r2SCAN-D4//ωB97X-D3(BJ) run on gas-phase electron-impact dissociative ionization e + Y(SiH3)3 → Y(SiH3)2⁺ + SiH3 + 2e (remark: not checked against measurements; a ground state's spin is unsure) finished: thermochemical threshold energy at 0 K = 8.50 eV
rev-vdW-DF2//r2SCAN+rVV10 run on MoCl5 adsorbed on Si(100)-(2×1), with one Cl on each dimer atom, coverage 0.85 per nm², intact (remark: not checked against measurements) finished: adsorption energy (negative if bound) = -0.35 eV
r2SCAN-D4/SMD//B3LYP-D4 run on aqueous-phase oxidative attack of H2O2 on the Ge–Ge bond of a Ge(GeH3)2F-GeH3 cluster representing germanium, multistep oxidation in 1 M etchant with 3 extra explicit solvent waters (remark: this method missed its lab check; ωB97M-V's barriers for Ge and SiGe are far above those from measured etch rates) finished: Gibbs energy barrier at 25 °C (largest rise from the reactants or any minimum reached first) = 88.5 kJ/mol, log10 of the Eyring rate per bond in s⁻¹ (25 °C, 1 mol/L of etchant) = -2.7
B2GP-PLYP-D3(BJ)//ωB97X-D3(BJ) run on cleavage of the BBr–H bond in gas-phase BHBr (remark: not checked against measurements) finished: bond dissociation energy at 0 K = 2.84 eV
scalar-relativistic PBE0 run on isolated neutral Ca–Cs atom pair, energies in the center-of-mass system, classical scattering by the repulsive branch of the lowest state identified (remark: not checked against measurements) finished: momentum-transfer cross section (at 100 eV) = 5.25 Å², momentum-transfer cross section (at 300 eV) = 3.04 Å², momentum-transfer cross section (at 1000 eV) = 1.49 Å², momentum-transfer cross section (at 3000 eV) = 0.737 Å²
r2SCAN run on β-trisilicon tetranitride, C replacing Si paired with P replacing Si (C_Si–P_Si), charge 0, C1 symmetry, local vibrational mode: the highest of 4, mainly a stretch of N-P finished: share of the mode's kinetic energy (on an N 1.54 Å from the defect's P) = 0.76, share of the mode's kinetic energy (on the defect's P) = 0.16, share of the mode's kinetic energy (on a nearby Si) = 0.03
ωB97M-V//ωB97X-D3(BJ) run on gaseous NiF(dmap), name: (1-dimethylamino-2-propoxo)fluoronickel (remark: spin-contaminated) finished: change in the cation's energy on relaxing from the neutral's geometry = -0.58 eV
transition-state theory on ωB97M-V//r2SCAN+rVV10 run on amorphous Al2O3 surface bearing 7.2 OH groups per nm², GaCl3 adsorbed on a full inhibitor layer of (dimethylamino)trimethylsilane (bound by SiMe3(NMe2) + H* → SiC3H9* + C2H7N; 2.7 per nm²), less one molecule per cell,, at a gas pressure of 10 Pa, in a 1.11 nm² simulation cell (remark: not checked against measurements; one patch of a glass that a learned potential made; the slab has a lower form; with estimated vibrations) finished: log10 of the equilibrium fractional coverage by the intact molecule, ignoring reactions (250 °C) = 0.0
r2SCAN+rVV10//rev-vdW-DF2 run on adsorbed MoO2(NH3)Cl2 on β-phase Mo2N(001) with a mixed Mo–N termination (remark: the same calculation in rev-vdW-DF2 missed its lab check) finished: formation energy (against Mo(s), HCl(g), NH3(g), H2O(g) and H2(g)) = -7.60 eV
rev-vdW-DF2 with spin-orbit coupling run on 5-layer stack of MoS2 in AbA BcB CbC BcB CaC stacking, stacking sequence read from the bottom up, capital letters denote anions (remark: not checked against measurements) finished: valence band maximum relative to the vacuum above (at Γ) = -5.602 eV, share of the valence band maximum on layer 1 from the bottom = 4 %, share of the valence band maximum on layer 2 from the bottom = 20 %, share of the valence band maximum on layer 3 from the bottom = 34 %, share of the valence band maximum on layer 4 from the bottom = 32 %, share of the valence band maximum on layer 5 from the bottom = 10 %
r2SCAN + T-matrix and Boltzmann transport run on rutile tin(IV) oxide in P42/mnm, tetragonal, vacancy on the O sublattice, +2 charge state, 1 × 10²⁰ defects per cm³, excluding phonon scattering by free carriers (remark: this method missed its lab check on dopants that give free carriers; the defect's scattering is probably a little low; a lower structure may have been missed; this charge state may not be the stable one) finished: lattice thermal conductivity at 300 K (perpendicular to c) = 29.1 W/(m K), lattice thermal conductivity at 300 K (along c) = 43.6 W/(m K)
r2SCAN+rVV10 run on OsCp2 adsorbed on bare Cu(111), intact molecule, surface coverage 1.14 nm^-2 finished: net Bader charge on the adsorbate = 0.02 e, work function change on adsorption = -1.04 eV